First-principles data

* a single Rh adatom on monolayer 1T-PtS2: r²SCAN+rVV10 nearest S neighbor distance in the transition-state geometry of the most favorable hop 2.24 Å, hTS of the easiest hop (zero at the clean surface's outermost atom) 1.34 Å, Bader charge in the transition state (TS) of the easiest hop 0.34 e, magnitude of the adatom's Hirshfeld magnetic moment (spin only) at the easiest hop's transition state 0.81 Bohr magnetons
* Cu monomer on monolayer WS2: r²SCAN+rVV10 adatom–S bond length (shortest) at the most stable site 2.25 Å, elevation above the unadsorbed surface's outermost atom at the energetically lowest site 1.29 Å, Bader charge q in the most favorable site 0.36 e, abs(ms) of the adatom from Hirshfeld partitioning, lowest-energy adsorption site 0.38 Bohr magnetons